Computed values

Crystal & Case & Method & Remark & Result \\
\hline
thermal ALD of CuAl2 on Al-terminated θ-CuAl2(001) from Cu(hfac)2, then AlH(CH3)2 & doses: 10 Pa for 2 s then 100 Pa for 10 s, with 5 s purges, hfac: hexafluoroacetylacetonate & a mean-field microkinetic model on RPBE//rev-vdW-DF2 (worse than guessing on published processes) & this model missed its lab check; the precursor already loosens a ligand as it lands; the model has no sink for the precursor's carbon, so any that stays limits growth; saturation is unsure, as dense layers rebuild the surface; the cycles deposit an excess of the co-reactant's metal, with solid Al2O3 favoured; the co-reactant alone keeps depositing its own metal & net Al gain per ALD cycle at a substrate temperature of 200 °C 16 atoms/nm²; net Cu gain per ALD cycle at a substrate temperature of 200 °C 0.0084 atoms/nm²; net Al gain per ALD cycle at a substrate temperature of 300 °C 440 atoms/nm²; net Cu gain per ALD cycle at a substrate temperature of 300 °C 0.033 atoms/nm²; net Al gain per ALD cycle at a substrate temperature of 400 °C 1300 atoms/nm²; net Cu gain per ALD cycle at a substrate temperature of 400 °C 0.086 atoms/nm² \\
nitrogen vacancy in an O-rich TiN(001)/a-HfO2/TiN(001) stack (5.2 additional O per nm²) & electrode surface layer at interface 1, local coordination 1×Hf + 5×Ti, areal concentration 8.6×10¹³ cm⁻² & HSE06 & one site in one model; the defect moves or rebonds away from this site; not checked against measurements & defect formation energy at the electrode Fermi level, referenced to N2 molecules 1.33 eV \\
MoO2Cl2 on TiN(111) capped by 1 ML O in the N lattice sites of the next layer & undissociated, 1.08 molecules/nm² & r²SCAN+rVV10 & an idealized termination; a bond of the surface opens & Bader charge on the adsorbate (net, positive for electron loss) -0.55 e; adsorbate-induced work function change 0.04 eV; unsigned net spin moment of the adsorbate by Hirshfeld population analysis 0.93 μB \\
interstitial Ga in a-SiCN:H with 39 at.% H & total cell charge +1, mean over cells of the lowest-energy site & r²SCAN & the glass is a bond-switching model & q_Bader(Ga) 0.91 e; total spin moment M_tot 0 μB \\
gas-phase dissociative electron attachment e⁻ + InMe(CF3) → InMe⁻ + CF3 & - & CCSD(T)//ωB97X-D3(BJ) & not checked against measurements & thermochemical threshold at 0 K 0.99 eV \\
dimer-reconstructed Si(100)-(2×1) surface with each dimer atom capped by one Cl & etch step Cl2(g) → Cl (held as an anion, near the surface but with no covalent bond to it) + Cl (on the site's own Si and its neighbour Si), with the surface's Si-Si (the named bond) parted (the first reaction of Cl2 near the Si-Si dimer bond of (*Si)2(*SiCl)SiCl), periodic surface cell, 1.18 nm² in area & HSE06-D3(BJ)//r²SCAN+rVV10 with a ωB97M-V cluster correction & r2SCAN+rVV10 missed its lab check on barriers; another bond may react more easily & ΔE‡ relative to the adsorbed state 0.98 eV; TS energy relative to separated reactants 0.80 eV; barrier height for the reverse reaction 0.73 eV; overall barrier height, max(E_j − E_i) for state j after state i 0.98 eV \\
amorphous SiO2 with 4.1×10¹⁴ OH/cm² & reaction O-H* + MoO2Cl2 → O-MoO2Cl* + HCl at a full inhibitor layer of dichlorodimethylsilane (bound by SiMe2Cl2 + H* → SiC2H6Cl* + HCl; 2.8 per nm²), less one molecule per cell,, 10 Pa gas pressure, 1.45 nm² cell & transition-state theory on rev-vdW-DF2//r²SCAN+rVV10 & not checked against measurements; one patch of a glass that a learned potential made; the slab has a lower form; with estimated vibrations & Arrhenius E_a of the reaction from the adsorbed state at 400 °C 0.88 eV; log10[k(400 °C)/s⁻¹] for the adsorbed precursor state reacting 6.6; log10(k_−1/s⁻¹) for the reverse step at 400 °C 9.4; log10 of the reaction probability per surface collision at 400 °C -7.3 \\
gas-phase dissociative ionization e⁻ + SnMe3I → SnMe2I + CH3⁺ + 2 e⁻ & - & r²SCAN-D4//ωB97X-D3(BJ) & not checked against measurements & thermochemical threshold at 0 K 12.74 eV \\